LAK gives Cl_O in the TiN(001)/a-HfO2/TiN(001) stack (interface 1, 2.4 Å from the electrode's outermost plane, site bonded to 2 Hf and 1 Ti, 8.6×10¹³ /cm²) (remark: one site in one model; includes a wider rearrangement of the stack; not checked against measurements) a formation energy at the metal gate Fermi level, chemical potentials from Cl2 and O2 molecules of 5.16 eV.

HSE06 gives La on the Ti sublattice in amorphous HfO2/amorphous SiO2 between TiN(001) electrodes with 1.7 excess O per square nanometre (interface 1 (with the amorphous HfO2), 0.6 Å from the electrode's outermost plane, site with 5 N + 1 O neighbours, 8.6×10¹³ per cm²) (remark: one site in one model; a hybrid's energy for a metal is a doubtful reference; not checked against measurements) an E_form at the electrode EF vs. dhcp La and hcp Ti of 3.03 eV.

r2SCAN predicts that V_O in an Mo(110)/m-HfO2(010)/Mo(110) stack (interface 2, m-HfO2 side, 9.1 Å from the electrode's surface plane, site bonded to 4 Hf, 9.4×10¹³ /cm²) (remark: one site in one model; not checked against measurements) has a defect formation energy for electrons exchanged with the electrode Fermi level, with respect to O2 molecules of 6.76 eV, an energy change on transferring O from this site to an interstitial site within the gate metal (negative if favorable) of 5.99 eV and a segregation energy of this site's O to the nearer interface (negative = segregation favored) of 1.84 eV.